When Pt$_{3}$RhLa$_{2}$Sb$_{4}$ [No. 115] is calculated with r²SCAN, the 5d-projected electron count per La site in the occupied bands is 2.1, the lanthanum 5d band centre (filled states only, Fermi level at zero) is -2.60 eV, the 4f-projected electron count per La site in the occupied bands is 0.2, the lanthanum 4f band centre (filled states only, Fermi level at zero) is -1.80 eV, the 4d-projected electron count per Rh site in the occupied bands is 8.5 and the rhodium 4d band centre (filled states only, Fermi level at zero) is -2.17 eV.
We ran r²SCAN on TaRhBa$_{2}$O$_{6}$ [No. 225] and found that its 5p-projected electron count per Ba site in the occupied bands is 5.9, its mean energy of the filled barium 5p states measured from the valence band edge is -11.43 eV, its 4d-projected electron count per Rh site in the occupied bands is 7.3, its mean energy of the filled rhodium 4d states measured from the valence band edge is -2.54 eV, its 5d-projected electron count per Ta site in the occupied bands is 2.5 and its mean energy of the filled tantalum 5d states measured from the valence band edge is -4.75 eV.
We ran r²SCAN on GaAu$_{5}$Mg$_{2}$ [No. 139] and found that its 5d-projected electron count per Au site in the occupied bands is 9.7, its gold 5d band centre (filled states only, Fermi level at zero) is -4.96 eV, its 4s-projected electron count per Ga site in the occupied bands is 1.5, its gallium 4s band centre (filled states only, Fermi level at zero) is -6.53 eV, its 4p-projected electron count per Ga site in the occupied bands is 2.8 and its gallium 4p band centre (filled states only, Fermi level at zero) is -3.99 eV.
When In$_{2}$Au$_{4}$La$_{3}$ [No. 12] is calculated with r²SCAN, the 5s-projected electron count per In site in the occupied bands is 1.3, the indium 5s band centre (filled states only, Fermi level at zero) is -5.73 eV, the 5p-projected electron count per In site in the occupied bands is 2.3 and the indium 5p band centre (filled states only, Fermi level at zero) is -2.33 eV.